DFT results

formula & system & method & remark & top-interface CBO shift from the stoichiometric-interface value [eV] \\
\hline
short-circuited Ru(0001)/wurtzite AlN(0001)/Ru(0001) capacitor & 8 cation planes thick, hcp Ru strained to fit the film, abrupt single-domain model, with 2/3 N added for each outermost cation at its top interface, polarized away from the top interface & LDA on r2SCAN+rVV10 geometries & not checked against measurements; sensitive to the k-mesh in the reference capacitor & -1.14 \\
w-Al$_{0.67}$Sc$_{0.33}$N(0001) capacitor (Mo(110) electrodes, shorted, V = 0) & 8 cation planes thick, ordered alloy with zigzag chains of the rarer cation, bcc Mo strained to fit the film, abrupt single-domain model, with 1 N removed and 1 O added for each outermost cation at its top interface, polarized away from the top interface & r2SCAN+rVV10 & not checked against measurements & -0.08 \\
short-circuited Ru(0001)/wurtzite Al$_{0.67}$Sc$_{0.33}$N(0001)/Ru(0001) capacitor & 8 cation planes thick, ordered alloy with zigzag chains of the rarer cation, hcp Ru strained to fit the film, abrupt single-domain model, with 1/3 N removed for each outermost cation at its top interface, polarized toward the top interface & RPBE on r2SCAN+rVV10 geometries & not checked against measurements & -0.85 \\
ferroelectric orthorhombic (Pca2_1) Hf$_{0.5}$Zr$_{0.5}$O$_2$(111) sandwiched between short-circuited Pt(111) electrodes & 6 cation planes thick, ordered alloy, fcc Pt strained to fit the film, abrupt single-domain model, polarization counted from cubic fluorite, with 1/2 O added and 1/2 H added for each outermost cation at its top interface, polarized toward the top interface & RPBE on r2SCAN+rVV10 geometries & not checked against measurements; an electrode reconstructed; an electrode reconstructed in the reference capacitor & 0.33 \\
short-circuited Ru(0001)/Pca2_1-ZrO$_2$(111)/Ru(0001) heterostructure & 6 cation planes thick, hcp Ru strained to fit the film, abrupt single-domain model, polarization counted from cubic fluorite, with 1/2 O added for each outermost cation at its top interface, polarized toward the top interface & TASK on r2SCAN+rVV10 geometries & not checked against measurements & 0.41 \\
ferroelectric orthorhombic (Pca2_1) Hf$_{0.5}$Zr$_{0.5}$O$_2$(111) sandwiched between short-circuited Ir(111) electrodes & 6 cation planes thick, ordered alloy, fcc Ir strained to fit the film, abrupt single-domain model, polarization counted from cubic fluorite, with 1/2 O removed and 1/2 N added for each outermost cation at its top interface, polarized toward the top interface & r2SCAN+rVV10 & not checked against measurements & -0.54 \\
a shorted capacitor of polar (Pca21) HfO2 (001) between Mo(110) electrodes & 8 cation planes thick, bcc Mo strained to fit the film, abrupt single-domain model, polarization counted from cubic fluorite, with 1/2 O added for each outermost cation at its top interface, polarized toward the top interface & LDA on r2SCAN+rVV10 geometries & not checked against measurements & -0.64 \\
ferroelectric orthorhombic (Pca2_1) Hf$_{0.5}$Zr$_{0.5}$O$_2$(111) sandwiched between short-circuited Rh(111) electrodes & 6 cation planes thick, ordered alloy, fcc Rh strained to fit the film, abrupt single-domain model, polarization counted from cubic fluorite, with 1/2 O removed and 1/2 N added for each outermost cation at its top interface, polarized toward the top interface & PBEsol on r2SCAN+rVV10 geometries & not checked against measurements & -0.38 \\